Q: What does r²SCAN + SOC give for mobile holes (h⁺) in potassium trisulfide (space group #36)?
A: The Seebeck coefficient at 600 K and a carrier concentration of 1e+18 cm⁻³ is 753 uV/K, the Seebeck coefficient at 600 K and a carrier concentration of 1e+19 cm⁻³ is 555 uV/K, the Seebeck coefficient at 600 K and a carrier concentration of 1e+20 cm⁻³ is 356 uV/K and the Seebeck coefficient at 600 K and a carrier concentration of 1e+21 cm⁻³ is 158 uV/K.

Q: What does r²SCAN + SOC give for mobile holes (h⁺) in CuGa2AsSe2 (space group #119) (remark: The undoped crystal's own electrons and holes change the coefficient by 10 μV/K or more up to 10¹⁸ per cm³ at 300 K, up to 10¹⁹ at 600 K and up to 10²⁰ at 900 K, and the second set's often at heavier doping and lower temperature too. Those values, of which some even have their sign reversed, hang on the gap, and on giving electrons and holes the same relaxation time. r2SCAN usually makes a gap too narrow. HSE06 gives these bands a gap of 0.82 eV)?
A: The Seebeck coefficient at 600 K and a carrier concentration of 1e+18 cm⁻³ is -80 uV/K, the Seebeck coefficient at 600 K and a carrier concentration of 1e+19 cm⁻³ is 260 uV/K, the Seebeck coefficient at 600 K and a carrier concentration of 1e+20 cm⁻³ is 250 uV/K and the Seebeck coefficient at 600 K and a carrier concentration of 1e+21 cm⁻³ is 111 uV/K.

Task: estimate the HSE06 + SOC result for n-type carriers in SrCa2F6 (space group #139).
Answer: Seebeck coefficient at 600 K and a carrier concentration of 1e+18 cm⁻³ -512 uV/K, Seebeck coefficient at 600 K and a carrier concentration of 1e+19 cm⁻³ -316 uV/K and Seebeck coefficient at 600 K and a carrier concentration of 1e+20 cm⁻³ -138 uV/K

Q: What does HSE06 + SOC give for mobile holes (h⁺) in Ag2GeTeO6 (space group #146)?
A: The Seebeck coefficient at 600 K and a carrier concentration of 1e+18 cm⁻³ is 803 uV/K, the Seebeck coefficient at 600 K and a carrier concentration of 1e+19 cm⁻³ is 605 uV/K, the Seebeck coefficient at 600 K and a carrier concentration of 1e+20 cm⁻³ is 406 uV/K and the Seebeck coefficient at 600 K and a carrier concentration of 1e+21 cm⁻³ is 209 uV/K.

Q: What does r²SCAN + SOC give for electrons in Cu2MgSiS4 (space group Pmn21)?
A: The Seebeck coefficient at 600 K and a carrier concentration of 1e+18 cm⁻³ is -538 uV/K, the Seebeck coefficient at 600 K and a carrier concentration of 1e+19 cm⁻³ is -351 uV/K, the Seebeck coefficient at 600 K and a carrier concentration of 1e+20 cm⁻³ is -216 uV/K and the Seebeck coefficient at 600 K and a carrier concentration of 1e+21 cm⁻³ is -102 uV/K.

Q: What does r²SCAN + SOC give for n-type carriers in strontium hafnate (space group #74)?
A: The Seebeck coefficient at 600 K and a carrier concentration of 1e+18 cm⁻³ is -551 uV/K, the Seebeck coefficient at 600 K and a carrier concentration of 1e+19 cm⁻³ is -354 uV/K, the Seebeck coefficient at 600 K and a carrier concentration of 1e+20 cm⁻³ is -176 uV/K and the Seebeck coefficient at 600 K and a carrier concentration of 1e+21 cm⁻³ is -82 uV/K.

Q: What does HSE06 + SOC give for mobile holes (h⁺) in indium gallium zinc oxide (space group #160)?
A: The Seebeck coefficient at 600 K and a carrier concentration of 1e+18 cm⁻³ is 760 uV/K, the Seebeck coefficient at 600 K and a carrier concentration of 1e+19 cm⁻³ is 562 uV/K, the Seebeck coefficient at 600 K and a carrier concentration of 1e+20 cm⁻³ is 365 uV/K and the Seebeck coefficient at 600 K and a carrier concentration of 1e+21 cm⁻³ is 178 uV/K.

Q: What does r²SCAN + SOC give for holes in YCuO3 (space group Pbcm) (remark: The undoped crystal's own electrons and holes change the coefficient by 10 μV/K or more up to 10¹⁸ per cm³ at 900 K, and the second set's often at heavier doping and lower temperature too. Those values hang on the gap, and on giving electrons and holes the same relaxation time. r2SCAN usually makes a gap too narrow. HSE06 gives these bands a gap of 2.53 eV)?
A: The Seebeck coefficient at 600 K and a carrier concentration of 1e+18 cm⁻³ is 735 uV/K, the Seebeck coefficient at 600 K and a carrier concentration of 1e+19 cm⁻³ is 537 uV/K, the Seebeck coefficient at 600 K and a carrier concentration of 1e+20 cm⁻³ is 342 uV/K and the Seebeck coefficient at 600 K and a carrier concentration of 1e+21 cm⁻³ is 164 uV/K.